{"formula": "SiH2CH3* → CH3* + SiH2* on Si-terminated Mo3Si(110)", "xc": "r2SCAN+rVV10//rev-vdW-DF2", "remark": "the same calculation in rev-vdW-DF2 missed its lab check", "forward barrier Ea,fwd, referenced to the adsorbed reactant [eV]": 1.11}